DFT results

| Crystal | Case | Functional | Remark | Energy of the heaped or upright form less the flat-lying form [eV] |
|---|---|---|---|---|
| cluster of 4 Ag atoms on adsorbate-free Ge(100) in the p(2×2) buckled-dimer reconstruction | unreacted with the surface | HSE06+D3(BJ)//r2SCAN+rVV10 | the same calculation in r2SCAN+rVV10 missed its lab check; may include a change of the surface itself; an atom lies within the surface | 0.67 |
| a 5-atom Ta cluster on Cu(100) | unreacted with the surface | DFT (PBEsol) | the same calculation in r2SCAN+rVV10 missed its lab check | -0.35 |
| Ru_5 on NH-terminated TiN(111), NH filling every site of the next N layer | unreacted with the surface | DFT (PBEsol) | the same calculation in r2SCAN+rVV10 missed its lab check; a much lower form may have been missed; rests on an intact structure that is metastable against reacting with the surface; an idealized termination | -3.12 |
| Sn_4 on α-Al2O3(0001) with 15.3 μ-OH per nm² (hydroxylated surface) | unreacted with the surface | DFT (PBEsol) | the same calculation in r2SCAN+rVV10 missed its lab check; may include a change of the surface itself; the flat form isn't level | -0.16 |
| 4-atom Au cluster on Ru(0001), with a full layer of H in fcc hollows | unreacted with the surface | RPBE | the same calculation in r2SCAN+rVV10 missed its lab check | -0.77 |
| nickel cluster (n = 4) on a bare WC(0001) substrate with an tungsten-terminated surface | unreacted with the surface | r2SCAN+rVV10 | this method missed its lab check | 1.59 |
| a 5-atom Ru cluster on bare β-Si3N4(0001) | unreacted with the surface | DFT (PBEsol) | the same calculation in r2SCAN+rVV10 missed its lab check; the surface is metastable, as it has a lower form | 1.01 |
| Pt_4/MgO(100) (clean surface) | unreacted with the surface | r2SCAN+rVV10 | this method missed its lab check; the flat form isn't level | -1.79 |
| Cu_6/AlN(10-10) (clean surface) | unreacted with the surface | HSE06+D3(BJ)//r2SCAN+rVV10 | the same calculation in r2SCAN+rVV10 missed its lab check; the flat form isn't level | 0.07 |
| 4-atom cobalt cluster on the (111) surface of iridium | unreacted with the surface | RPBE | the same calculation in r2SCAN+rVV10 missed its lab check | 0.62 |
| cluster of 4 Mo atoms on a single layer of 1T-HfS2 | unreacted with the surface | DFT (PBEsol) | the same calculation in r2SCAN+rVV10 missed its lab check; rests on an intact structure that is metastable against reacting with the surface; the flat form isn't level | -0.61 |
| Pd_2 cluster on 1L-WSe2 | unreacted with the surface | HSE06+D3(BJ)//r2SCAN+rVV10 | the same calculation in r2SCAN+rVV10 missed its lab check | 1.95 |
| cluster of 2 Cu atoms on adsorbate-free Si(100) in the p(2×2) buckled-dimer reconstruction | unreacted with the surface | DFT (PBEsol) | the same calculation in r2SCAN+rVV10 missed its lab check; may include a change of the surface itself; an atom lies within the surface | -0.07 |
| Zn_4 on clean monoclinic HfO2(-111) | unreacted with the surface | HSE06+D3(BJ)//r2SCAN+rVV10 | the same calculation in r2SCAN+rVV10 missed its lab check | 0.00 |
| Mo_3 cluster on the clean α-MoO3(010) surface | unreacted with the surface | DFT (PBEsol) | the same calculation in r2SCAN+rVV10 missed its lab check; an atom lies within the surface | -0.32 |
| 6-atom Al cluster supported on α-cristobalite SiO2(101) with a single-silanol density of 4.9 nm⁻² | unreacted with the surface | DFT (PBEsol) | the same calculation in r2SCAN+rVV10 missed its lab check; may include a change of the surface itself; rests on an intact structure that is metastable against reacting with the surface; the flat form isn't level | -0.91 |
| supported Bi_5 cluster on bare c-TaN(100) with a distorted substrate | unreacted with the surface | r2SCAN+rVV10 | this method missed its lab check; a larger cell may hold a lower, longer shape; the slab's magnetism may be an artefact; a soft, vacancy-free slab, unlike the real crystal | 0.71 |
| a 5-atom Nb cluster on W(110) | unreacted with the surface | DFT (PBEsol) | the same calculation in r2SCAN+rVV10 missed its lab check | 1.33 |
| a 5-atom Mo cluster on Co(0001) | unreacted with the surface | r2SCAN+rVV10 | this method missed its lab check; rests on an intact structure that is metastable against reacting with the surface | 0.50 |
| a 4-atom Pd cluster on bare β-Mo2N(001) | unreacted with the surface | r2SCAN+rVV10 | this method missed its lab check; the slab's magnetism may be an artefact | 2.12 |
| Mo_6 cluster on 1L-MoTe2 | unreacted with the surface | DFT (PBEsol) | the same calculation in r2SCAN+rVV10 missed its lab check; rests on an intact structure that is metastable against reacting with the surface | -2.34 |
| adsorbed indium cluster of 5 atoms on graphene | unreacted with the surface | rev-vdW-DF2 | the same calculation in r2SCAN+rVV10 missed its lab check | 0.01 |
| Pt6 cluster on Pt(111) | unreacted with the surface | DFT (PBEsol) | the same calculation in r2SCAN+rVV10 missed its lab check; a larger cell may hold a lower, longer shape | 0.69 |
| Ti_2 cluster on an h-BN monolayer | unreacted with the surface | r2SCAN+rVV10 | this method missed its lab check | 0.47 |
| 4-atom tungsten cluster on the (0001) surface of titanium | unreacted with the surface | RPBE | the same calculation in r2SCAN+rVV10 missed its lab check; the slab's magnetism may be an artefact | 1.51 |
| Fe_6 cluster on 1L-MoS2 | unreacted with the surface | HSE06+D3(BJ)//r2SCAN+rVV10 | the same calculation in r2SCAN+rVV10 missed its lab check; the program warned about an electronic state; its magnetic state differs between methods; the flat form isn't level | 0.35 |
| Mn_4 cluster on 1L-WS2 | unreacted with the surface | DFT (PBEsol) | the same calculation in r2SCAN+rVV10 missed its lab check | -0.03 |
| Ru_6/TiC(100) (clean surface) | unreacted with the surface | r2SCAN+rVV10 | this method missed its lab check | 1.80 |
| a 5-atom Mo cluster on monolayer 1T-SnS2 | unreacted with the surface | DFT (PBEsol) | the same calculation in r2SCAN+rVV10 missed its lab check; a much lower form may have been missed; a larger cell may hold a lower, longer shape; rests on an intact structure that is metastable against reacting with the surface; the flat form isn't level | -0.83 |
| Pt_3/ZrN(100) (clean surface) | unreacted with the surface | DFT (PBEsol) | the same calculation in r2SCAN+rVV10 missed its lab check | -0.29 |
| 5-atom Bi cluster on the bare (001) surface of tetragonal, β-Mo2N-type W2N | unreacted with the surface | r2SCAN+rVV10 | this method missed its lab check; a much lower form may have been missed; the program warned about an electronic state; the slab's magnetism may be an artefact; the surface is metastable, as it has a lower form | 4.06 |
| Co_3/GaN(10-10) (clean surface) | unreacted with the surface | r2SCAN+rVV10 | this method missed its lab check; a much lower form may have been missed | 1.75 |